Calculated properties

Task: estimate the r2SCAN+D3(BJ) result for ordered Cd₀.₅Zn₀.₅S(010) in Pmc2₁, No. 26 (film thickness 13.8 Å).
Answer: computed lowest direct bandgap 2.215 eV